## CuAg2C3N3Se2S (Cm)
DFT-PBEsol results
static εr: 6

## CdHgSn2S2 (Pm)
DFT-r2SCAN results
remark: doubtful: it includes the strain energy of another functional's geometry
mixing enthalpy with respect to P21/m HgSnS and P21/m CdSnS: 4.245 meV per atom

## Ti4ZnCoN2 (Amm2), -1.2% biaxial strain in the (010) plane
DFT-HSE06 results
cell volume per atom: 12 A^3/atom

## Pb4SiGe3 (P3m1)
r²SCAN+D3(BJ) results
formation energy from the elements: 0.3 eV per atom

## Cd7S4Se3 (R3m)
PET-OMat-S (machine-learned potential) results
formation energy from the elements: -0.6 eV per atom

## SrMn2Bi2 (P-3m1)
DFT-PBEsol results
remark: not the ground state
electronic density of states near the Fermi level (within about 0.2 eV): 1.130 states/eV per atom
near-EF spin polarization: -50.78 %
G_VRH: 10.94 GPa
polycrystalline Young's modulus (Hill): 28.92 GPa
elastic modulus C11: 34.07 GPa
elastic modulus C12: 14.37 GPa

## Y3Lu5O4 (C2)
HSEsol results
electronic density of states near the Fermi level (within about 0.4 eV): 0.394 states/eV per atom

## SrAlPdGe2 (I-4m2)
PBEsol+DMFT results
largest screened d-shell local moment in the paramagnetic phase: 0.007 μ_B
largest instantaneous d-electron local moment: 0.682 μ_B
m*/m_band: 1.006